DFT results

At the PET-OMat-S (machine-learned potential) level, cubic ordered Al0.25In0.75N (P-43m) shows a highest zone-centre vibration of the computed cell of 618.3 cm⁻¹ and an energy of mixing from AlN and InN in the F-43m structure of 37.23 meV/atom.

At the MACE-MPA-0 (machine-learned potential) level, tetragonal Pb2ZrTiO6 (I4/m) shows a highest zone-centre vibration of the computed cell of 750.3 cm⁻¹.

At the PET-OMAD-S (machine-learned potential) level, monoclinic ordered Sn2.5Ge0.5N4 (Pm) shows a highest zone-centre vibration of the computed cell of 802.5 cm⁻¹.

According to PBE+U+D3(BJ), cubic ZnS has a highest zone-centre vibration of the computed cell of 324.7 cm⁻¹.

According to DFT-PBEsol, tetragonal ordered Hf0.5Ti0.5O2 (I4_1/a) has a highest zone-centre vibration of the computed cell of 771.5 cm⁻¹.

According to DFT (LDA), Si2GeO6 (C2) has a highest zone-centre vibration of the computed cell of 1065 cm⁻¹ and an energy of mixing from SiO2 and GeO2 in the P3221 structure of 12.79 meV/atom.

At the rVV10 level, HfSnS4 (P2/m) shows a highest zone-centre vibration of the computed cell of 318.2 cm⁻¹ and an energy of mixing from HfS2 and SnS2 in the P-3m1 structure of 57.38 meV/atom.

At the DFT (r2SCAN) level, orthorhombic ordered Si0.5Ge0.5O2 (C222_1) shows a highest zone-centre vibration of the computed cell of 1120 cm⁻¹ and an energy of mixing from SiO2 and GeO2 in the P43212 structure of 11.66 meV/atom.

According to rigid-ion Morse (force field), cubic BaCaZrTiO6 (F-43m) has a highest zone-centre vibration of the computed cell of 919.1 cm⁻¹.

At the DFT-PBEsol level, cubic TiPtSi (F-43m) shows a highest zone-centre vibration of the computed cell of 368.3 cm⁻¹.

At the DFT-PBEsol level, rhombohedral CsPbCl3 (R3m) shows a highest zone-centre vibration of the computed cell of 262.8 cm⁻¹.

At the DFT-PBE level, In2GaAlSb2As2 (Pmm2) shows a highest zone-centre vibration of the computed cell of 307.9 cm⁻¹.

According to MACE-MPA-0 (machine-learned potential), HfSnSi2O8 (Cm) has a highest zone-centre vibration of the computed cell of 809.8 cm⁻¹.

At the MACE-MPA-0+D3(BJ) (machine-learned potential) level, a 2D slab of Al4TeSeO2 (remark: doubtful: it relaxed to a cell whose proportions differ from the given one's by over 8%) shows a highest zone-centre vibration of the computed cell of 580.4 cm⁻¹.

At the GFN1-xTB (tight binding) level, 3C-SiC (F-43m) shows a highest zone-centre vibration of the computed cell of 712.9 cm⁻¹ and an energy of mixing from Si and C in the Fd-3m structure of 27.36 meV/atom.

At the DFT (r2SCAN) level, Si5Ge3 (P-43m) shows a highest zone-centre vibration of the computed cell of 473.8 cm⁻¹ and an energy of mixing from Ge and Si in the Fd-3m structure of 10.45 meV/atom.

At the PET-OMAD-S (machine-learned potential) level, orthorhombic GeSc2Se2S2 (Imm2) shows a highest zone-centre vibration of the computed cell of 298.0 cm⁻¹ and an energy of mixing from GeSc2Se4 and GeSc2S4 in the I-4m2 structure of 12.27 meV/atom.

At the GFN1-xTB (tight binding) level, AlGaP2 (P-4m2) shows a highest zone-centre vibration of the computed cell of 381.9 cm⁻¹.

According to DFT (LDA), cubic ordered In0.75Ga0.25P (P-43m) has a highest zone-centre vibration of the computed cell of 336.5 cm⁻¹ and an energy of mixing from InP and GaP in the F-43m structure of 12.88 meV/atom.

At the DFT (LDA) level, tetragonal ordered AlSb0.5As0.5 (P-4m2) shows a highest zone-centre vibration of the computed cell of 377.7 cm⁻¹ and an energy of mixing from AlAs and AlSb in the F-43m structure of 33.71 meV/atom.

At the vdW-DF level, hexagonal AlN (P-6m2) shows a highest zone-centre vibration of the computed cell of 877.7 cm⁻¹.

At the GFN1-xTB (tight binding) level, hexagonal diamond Sn (P63/mmc) shows a highest zone-centre vibration of the computed cell of 224.4 cm⁻¹.

At the MACE-MPA-0 (machine-learned potential) level, tetragonal SrCaRu2O6 (I-42m) shows a highest zone-centre vibration of the computed cell of 620.3 cm⁻¹.

At the PBEsol+D3(BJ) level, CaI2 (P-3m1) shows a highest zone-centre vibration of the computed cell of 233.4 cm⁻¹.